Computed values

polar orthorhombic (Pca21) Hf$_{0.5}$Zr$_{0.5}$O$_{2}$ with Sc on 3.12% of the cation sites and F on 1.56% of the anion sites, no applied stress, one quasirandom Zr$_{16}$Hf$_{15}$ScO$_{63}$F supercell, lowest-energy route found for polarity inversion of 32 f.u., path unconstrained | r2SCAN+rVV10 | average volume per cation in the transition-state structure 33.24 Å³ | theoretical bandgap energy (at the transition state) 4.60 eV
α-quartz SiO2 [P3221], Hf on Si's site next to a vacancy of O, charge +2 | DFT (r2SCAN) (remark: such values missed their lab check; an unsure alignment) | initial-state ΔBE(O 1s) vs. defect-free crystal (single atom at r = 4.7 Å from defect center) 3.82 eV | initial-state ΔBE(O 1s) vs. defect-free crystal (single atom at r = 4.9 Å from defect center) 2.25 eV | initial-state ΔBE(O 1s) vs. defect-free crystal (single atom at r = 5.0 Å from defect center) 2.40 eV | silicon 2p initial-state core-level shift (CLS) in binding energy with respect to the pristine crystal, for the one atom with the lower value among 2 inequivalent types 5.8 Å from the center of the defect 2.09 eV | Si 2p BE shift vs. defect-free bulk in the initial-state approximation (single atom 5.8 Å from the defect centre, higher-valued of 2 environments at this distance) 2.21 eV | initial-state ΔBE(O 1s) vs. defect-free crystal (single atom at r = 7.2 Å from defect center) 1.87 eV
diamond-cubic Ge, lithium–indium defect pair (Li$_{\mathrm{i}}$–In$_{\mathrm{Ge}}$), at the measured lattice, charge 0, atom: Li with 9 Ge at 2.57 to 2.87 Å and 1 In at 2.59 Å, part of the defect | PBEsol ΔSCF on r2SCAN geometries (remark: such values missed their lab check, which had only other elements; one k-point can split like atoms by about 0.3 eV) | Li 1s BE shift referenced to the Li_i defect with charge +1 -0.31 eV
the reaction MoH2(EtCp)2* → MoH2(cyclo[C(CH2CH2)CHCHCHCH])(EtCp)* + H* on Mo(110) precovered with 1.7 (EtCp) per nm², 1.75 nm² cell | harmonic transition-state theory on optB88-vdW//rev-vdW-DF2 (remark: the same calculation in rev-vdW-DF2 missed its lab check on clean surfaces' barriers; an adsorbate's ring lies on the surface, and has nearly left its metal; may be too fast, as any rise to the separated fragments isn't counted) | log10 of the rate constant of the forward reaction in s⁻¹ at 200 °C -0.8 | log10 of the rate constant of the forward reaction in s⁻¹ at 300 °C 1.4 | log10 of the rate constant of the forward reaction in s⁻¹ at 400 °C 3.0
diamond cubic Si [Fd$\bar{3}$m, cubic], substitutional sulfur, charge +1, spin 1/2, about Td symmetry, nucleus: Si with 3 Si at 2.34 Å and 1 S at 2.44 Å, with the most spin, mean of 4 alike | DD-PBE0 on HSE06 geometries | local spin population from Voronoi analysis 0.106 electrons
Al$_{2}$O$_{3}$(1$\bar{1}$02) (α phase, clean surface), ordered monolayer of the phosphonic acid C10H6F17O3P (R-PO(OH)2 → RPO3H* + H*, R = 1H,1H,2H,2H-perfluorodecyl, H* on a surface anion), 2-molecule cell, 2.74 molecules/nm² | rev-vdW-DF2 (remark: not checked against measurements; protons moved, so the layer isn't quite the equation's product) | average reaction energy per adsorbate (uncoated surface and gas as reference, negative = favourable) -4.63 eV | SAM formation energy per area vs the unfunctionalized surface and gas-phase precursor (favorable when negative) -12.7 eV/nm²
CoSi$_{2}$(111) (bare, Si-Co-Si termination), surface Si atom (bonded to 3 Co and 2 Si, and to I and Ti of the adsorbate; level with the adsorbate-free surface's top heavy atom; one of 2 alike) beside intact adsorbed TiI4, at a coverage of 0.91/nm² | PBEsol ΔSCF on r2SCAN+rVV10 geometries (remark: its lab check passed, but had no case like this; partly dissociated, with a bond stretched by over 18%; at best metastable, as a reacted form is lower) | Si 2p3/2 binding energy (referenced to the Fermi level, calibrated to one measured line) 99.33 eV | ΔBE(Si 2p3/2) vs. the substrate peak -0.25 eV
the aqueous cleavage of the Si-O bond of Si(OH)3-OSi(OH)2F (a cluster model of SiO2) by acid hydrolysis with H3O⁺, 3 further explicit waters, etchant at 1 mol/L, an alternative to the lowest path found, associative path | LC-ωPBE-D3(BJ)/SMD//B3LYP-D4 (remark: this method missed its lab check; probably too high, as the hydronium must stay beside the bond) | Δ‡G at 25 °C (greatest increase from the reactants or any preceding local minimum) 105.0 kJ/mol
Al on Ga's site with added H near the interface of amorphous Al2O3 on β-Ga2O3(-201), depth 2.3 Å in β-Ga$_{2}$O$_{3}$ (from interface 1) | hybrid DFT (HSE06) (remark: one site in one model; its depth differs with its charge; not checked against measurements) | binding energy (positive if bound) relative to interstitial H 4.3 Å into the β-Ga2O3 (Fermi level at the VBM of β-Ga2O3) 0.05 eV | binding energy (positive if bound) relative to interstitial H 4.3 Å into the β-Ga2O3 (Fermi level at mid-gap of β-Ga2O3) 0.05 eV | binding energy (positive if bound) relative to interstitial H 4.3 Å into the β-Ga2O3 (Fermi level at the CBM of β-Ga2O3) 0.05 eV
Ta$_{2}$N [P$\bar{3}$1m, trigonal], vanadium diffusion via vacancies, substituting for Ta, as a complex with a vacant Ta site | DFT (r2SCAN) (remark: this method missed its lab check) | Q at fixed vacancy concentration 3.39 eV
wurtzite-type Al$_{0.75}$Sc$_{0.25}$N containing 8.33 at.% substitutional arsenic on an anion basis, stress-free, single Al$_{36}$Sc$_{12}$N$_{44}$As$_{4}$ special quasirandom structure, collective polarization reversal through the hexagonal-BN-like intermediate | HSE06 on r2SCAN+rVV10 geometries (remark: not checked against measurements) | polarization reversal barrier 234.7 meV per formula unit
hydroxyl-terminated monoclinic HfO$_{2}$ ($\bar{1}$11) (terminal OH: 2.3 nm⁻², bridging OH: 2.3 nm⁻², H$_{2}$O: 2.3 nm⁻²), Si atom (in SiH3; bonded to 3 H, and to O of the surface) of the adsorbed product of the step O-H* + SiH3(NiPr2) → O-SiH3* + HNiPr2, at a coverage of 0.76/nm² | r2SCAN+rVV10 (remark: the product may have lower forms) | smallest bonded Si–H distance 1.48 Å | distance from Si to its farthest bonded H neighbor 1.51 Å | Si–O bond length to the surface 1.62 Å | height z (z = 0 at the top heavy atom of the adsorbate-free surface) 0.8 Å
amorphous gallium-zinc oxide (2:1 Ga:Zn), O atom (bonded to 2 Ga and 1 Zn at 1.83 to 1.94 Å), quenched structure 6, no defects | r2SCAN with semicore states (remark: such values missed their lab check; a learned potential made the glass) | C_Q(¹⁷O) 5.65 MHz
RuAl [Pm$\bar{3}$m, cubic], freestanding (110) thin film (t = 4.01 nm), 19-layer slab at 300 K, current in the [001] direction | RPBE on rescaled r2SCAN geometries (remark: not checked against measurements; a slightly lower magnetic state may exist) | Sharvin conductance per width G$_{Sh}$/W at a Fermi-level offset of -0.2 eV 66.0 G₀/nm | Sharvin conductance per width G$_{Sh}$/W at a Fermi-level offset of -0.1 eV 65.4 G₀/nm | Sharvin conductance per width G$_{Sh}$/W at a Fermi-level offset of +0.1 eV 56.5 G₀/nm | Sharvin conductance per width G$_{Sh}$/W at a Fermi-level offset of +0.2 eV 49.3 G₀/nm
the aqueous equilibrium [Bi(H2PO4)(H2O)7]²⁺ + H2PO4⁻ ⇌ [Bi(H2PO4)2(H2O)4]⁺ + 3 H2O, ligand, in any protonation state: phosphate | PBE0-D3(BJ)/SMD//B3LYP-D4 with 12 explicit outer waters (remark: the same calculation in ωB97M-V/SMD missed its lab check; the method's mean absolute error on like measurements is 3.3 log units) | log stability constant (log₁₀ K) at 25 °C 4.2
hydroxylated ($\bar{1}$11) face of monoclinic-phase ZrO$_{2}$ bearing 4.5 bridging OH groups per square nanometer, C atom (in C11H24HfN3; bonded to 3 H and N; one of 6 alike) of reacted HfCp(NMe2)3 (turned into C11H24HfN3 (with H from the slab, on O)), at a coverage of 0.75/nm² | r2SCAN ΔSCF on r2SCAN+rVV10 geometries (remark: not checked against measurements; other products may be lower) | C 1s core-level shift (CLS) from the C site with 3 H and one N as bonded neighbors in gas-phase Hf(C5H5)(NMe2)3 -0.70 eV | C 1s XPS binding energy shift due to initial-state effects, relative to C attached to 3 H and N in HfCp(NMe2)3 precursor vapor 0.50 eV
single adsorbed copper atom on (111)-oriented gold strained 3% in biaxial tension | r2SCAN+rVV10 | d$_{TS}$(ad–Au), shortest, lowest-barrier hop 2.43 Å | adatom z coordinate at the saddle point of the easiest hop, with the clean surface's topmost atom at z = 0 1.58 Å | Bader charge in the transition state (TS) of the easiest hop 0.30 e | abs(μ$_{spin}$) on the adatom (Hirshfeld, easiest-hop saddle) 0.00 Bohr magnetons
SiHCl$_{3}$ on the bare (0001) facet of hexagonal La$_{2}$O$_{3}$, intact molecule, surface coverage 0.83 nm^-2 | ωB97M-V//r2SCAN+rVV10 (remark: not checked against measurements; at best metastable, as a reacted form is lower in r2SCAN+rVV10) | adsorption energy (negative if bound) -1.60 eV
the reaction Ru(MeCp)2* + O* → Ru(cyclo[C(CH2)CHCHCHCH])(MeCp)* + OH* on Ru(0001) precovered with 7.5 O per nm², 1.59 nm² cell | rev-vdW-DF2 | d$_{TS}$(C-H), breaking bond 1.63 Å | H–O distance in the transition state, forming bond 1.06 Å | magnitude of the imaginary frequency at the transition state in the rigid-slab approximation 229 cm⁻¹ | Bader charge on the adsorbate in the transition state (net) -0.09 e | zero-point energy contribution to the forward activation barrier -0.06 eV
normally bonded Si-Si pair near the interface between SiO$_{2}$ and the (001) face of Si$_{0.75}$Ge$_{0.25}$ constrained to the Si in-plane lattice parameter, 1.6 Å into the Si0.75Ge0.25 from interface 1, total charge 0, reaction: Si-Si + H2S → Si-SH + H-Si | hybrid DFT (HSE06) (remark: one path at one site in one model; an end point may not be fully relaxed; more than one step, with one saddle converged; the products have a lower arrangement; not checked against measurements) | reverse energy barrier 1.08 eV
amorphous indium gallium zinc oxide with an atomic ratio of In:Ga:Zn = 3:2:1, O atom (bonded to 4 In; 2.53 Å from the defect) at an O vacancy (charge +2; the missing O was bonded to 4 In; nearest metals In at 2.4 Å, In at 2.4 Å, In at 2.6 Å, In at 2.7 Å and Ga at 3.3 Å) | DFT (r2SCAN) (remark: such values missed their lab check; a learned potential made the glass; includes a lasting rearrangement of the glass) | C_Q(¹⁷O) 4.88 MHz | electric field gradient asymmetry parameter 0.29
(100) surface of Si$_{0.5}$Ge$_{0.5}$ in the 2×1 reconstruction with one H at each end of every dimer, etch step (*Si)Si(OH)3 + H2O(g) → *SiH + Si(OH)4(g) (H2O breaking the last Si-Si back bond; once the site has reacted with 2 H2O), reactant geometry at the Si center: r(Si-O) = 1.63, 1.64, 1.64 Å, r(Si-Si) = 2.35 Å, the 2.35 Å bond dissociates, in-plane cell area 1.22 nm² | HSE06-D3(BJ)//r2SCAN+rVV10 with a CCSD(T) cluster correction (remark: r2SCAN+rVV10 missed its lab check on barriers; one random arrangement of the alloy) | intrinsic activation barrier (referenced to the adsorbed reactants) 1.37 eV | TS energy relative to isolated reactants 0.98 eV
atomic H adsorbed on Ni-terminated δ-Ni$_{2}$Si(100) (axes b < a < c) precovered with 7.6 CH$_{3}$ per nm², A = 1.05 nm² | rev-vdW-DF2 (remark: the search may have missed a lower arrangement of the layer) | shortest interfacial H–Ni bond, adsorbate H to surface Ni 1.63 Å
bulk solid PdCl$_{2}$ [Pnnm], etch reaction PdCl2(s) + HI(g) → PdClI(g) + HCl(g) | rev-vdW-DF2//r2SCAN+rVV10 (remark: only r2SCAN+rVV10 has a lab check's verdict; another spin state is close in energy) | total reaction energy per atom removed 2.09 eV